Task: estimate the DFT-r2SCAN result for ordered Rb0.5Na0.5Mg0.25Cd0.75Bi (space group Fmm2).
Answer: mean bond length at the Cd site for 4-fold coordination 3.043 Å

Task: estimate the WC result for Ba6MgPbO2 (space group Fm-3m) (remark: doubtful).
Answer: mixing energy relative to Ba3MgO and Ba3PbO in the Pm-3m structure 24.80 meV/atom

Task: estimate the PET-OMat-S (machine-learned potential) result for NiPtO4 (space group P2/m) (remark: doubtful: it includes the strain energy of another functional's geometry).
Answer: mixing energy relative to NiO2 and PtO2 in the P-3m1 structure 2.726 meV/atom

Q: What does r²SCAN+SOC give for Ga substituting for Al (next to 4 Al and 8 Pt) in Pt4CuAl3 (space group C2/m) (1 in 12) (remark: doubtful: it includes the strain energy of another functional's geometry)?
A: The substitution energy E_sub is 1.04 eV.

Q: What does HSE12s give for the Ti4FePd3(110) surface (space group P4/mmm) (6.0 Å film) (remark: doubtful: it includes the strain energy of another functional's geometry)?
A: The surface energy is 1.94 J/m2.

Task: estimate the HSE12s result for the Ag2SiTe3(010) surface (space group Cmc2_1) (11.4 Å film).
Answer: calculated lowest direct band-gap energy E_dir 1.561 eV

Q: What does HISS give for the Cu2Si(10-10) surface (space group P-62m) (4.0 Å film) (remark: doubtful)?
A: The electronic DOS in a window of about ±0.2 eV centered on the Fermi energy is 0.304 states/eV per atom.

Task: estimate the DFT-HSE06 result for Sb substituting for P (next to 1 Al and 3 Ga) in GaAl2PAs2 (space group P3m1) (1 in 8).
Answer: calculated largest Eg near the Fermi energy 1.772 eV and calculated HOMO-LUMO gap 1.772 eV

Task: estimate the vdW-DF-cx result for a sheet of CrAlSe3 (space group Cmc21) (2 layers).
Answer: E_vac − E_CBM 5.16 eV

Task: estimate the DFT-HSE06 result for a neutral vacant Bi site in BiAlF6 (space group R-3) (32-atom cell).
Answer: calculated largest Eg near the Fermi energy 5.232 eV, calculated HOMO-LUMO gap 0.772 eV, net magnetic moment of the simulation cell (spin only) 3 μB and highest spin moment of any atom 0.180 μB

Task: estimate the DFT-PBEsol result for a Mn-for-Ta substitution in A15 Ta3Au (space group Pm-3n) (1 in 24).
Answer: substitution energy E_sub 0.36 eV

Task: estimate the DFT (LDA) result for the AlB2-type molybdenum diboride(11-20) surface (7.5 Å film).
Answer: electronic DOS in a window of about ±0.2 eV centered on the Fermi energy 0.671 states/eV per atom

Task: estimate the r²SCAN+rVV10 result for a neutral Se-on-S antisite (site 1 of 3) in Pb4S3Se (space group P2/m) (32-atom cell).
Answer: average outward displacement of the defect's nearest neighbors 0.051 Å and max. displacement of host atoms 0.061 Å

Q: What does DFT-PBEsol give for MgRh2Ni (space group I-4m2)?
A: The lowest optical phonon frequency at Γ (imaginary shown as negative) is 163.0 cm^-1.

Q: What does DFT (LDA) give for an isolated sheet of HfSn2S4Se2 (space group C2/m) (2 layers) (remark: doubtful: the gap is so narrow that the bands may be inverted)?
A: The hole conductivity effective mass (directional harmonic mean) is 0.199 m0.

Q: What does vdW-DF-cx give for the LaIrRhSb2(100) surface (space group P4/nmm) (4.6 Å film) (remark: doubtful: it includes the strain energy of another functional's geometry)?
A: The surface energy is 0.97 J/m2.